DFT results

At the PET-MAD-S 1.6 (machine-learned potential) level, rock-salt radium oxide (110) (d_slab = 10.0 Å) shows a surface formation energy of 0.71 J m⁻².
At the DFT (LDA) level, HgCdMg2Se4 (11-20) (P3m1, trigonal) (d_slab = 8.6 Å) (remark: doubtful: it includes the strain energy of another functional's geometry) shows a surface formation energy of 0.46 J m⁻².